Calculated properties

Crystal  System  Theory  Remark  Result
migration of the N atom from a deeper site toward the Sc-terminated (010) surface of ScSi  axes c < a < b, 1.7 N atoms/nm², from its most stable site up to 2.15 Å deep to that on the surface  BEEF-vdW on rescaled rev-vdW-DF2 geometries  not checked against measurements  ZPE-uncorrected overall barrier 1.24 eV
oxygen diffusion from below toward the Ru(10-11) surface  the most weakly bound atom of an adsorbed layer of 15.1 O atoms/nm² (10 per cell), with the others left on the surface, from its most stable site up to 2.15 Å deep to that on the surface  RPBE on rescaled rev-vdW-DF2 geometries  not checked against measurements; a lower route may have been missed; the highest saddle may be that of a move along the surface  ZPE-uncorrected overall barrier 1.22 eV
hydroxylated monoclinic HfO2(001), with 7.6 bridging OH per nm²  reaction O-H* + Ta(NtBu)(NEt2)3 → O-Ta(NtBu)(NEt2)2* + HNEt2 (first ligand exchange), 1.06 nm² cell  RPBE//r2SCAN+rVV10  r2SCAN+rVV10 missed its lab check on barriers; a lower path may exist; the path ends above the lowest product, and the step's own rise may be far lower  overall reaction barrier, maximum energy rise from any state to a subsequent state, including product desorption 2.40 eV
TMS-functionalized amorphous SiO2 with 2.1 O-TMS groups/nm² and 2.1 OH groups/nm²  etch step (*O)3Si(OH) + HF(g) + HF(g) → (*O)2SiF(OH) + *OH + HF(g) (HF breaking the Si-O back bond, with a second HF as the proton's relay), at the Si that starts bonded to O at 1.60, O at 1.61, O at 1.62 and O at 1.65 Å, whose 1.60 Å bond breaks, 1.45 nm² cell  rev-vdW-DF2//r2SCAN+rVV10  r2SCAN+rVV10 missed its lab check on barriers; a better way to the gas may need less; a higher saddle may lie on the way; one patch of a glass that a learned potential made; one site of one small amorphous model  effective barrier (largest energy rise from an earlier to a later state along the pathway, including desorption) 1.56 eV
Au(111) with 3.4×10¹⁴ cm⁻² F adsorbed on the terrace  etch step *AuF + *F → AuF2(g) (the Au is an adatom, and takes F from the terrace), 1.16 nm² cell  r2SCAN+rVV10  not checked against measurements; the open-shell product is less sure  overall activation energy with desorption included, taken as the largest climb from any state to a later one 2.70 eV
α-AlF3(01-12) plus one AlF3 unit  ligand transfer F* + Zn(CH3)2 → CH3* + ZnF(CH3), which hands CH3 to the added Al atom (originally bonded to 5 F), 1.92 nm² cell  HSE06-D3(BJ)//r2SCAN+rVV10  r2SCAN+rVV10 missed its lab check on barriers; a more strongly bound state lies off this path  overall activation energy with desorption included, taken as the largest climb from any state to a later one 1.56 eV
fluorinated α-Al2O3(0001), with 10.2 F per nm²  ligand transfer F* + B(CH3)3 → CH3* + BF(CH3)2, which hands CH3 to a top Al atom (originally bonded to 2 O and 2 F), 1.37 nm² cell  r2SCAN+rVV10  this method missed its lab check on barriers; a more strongly bound state lies off this path; the starting site has a lower form  overall activation energy with desorption included, taken as the largest climb from any state to a later one 0.50 eV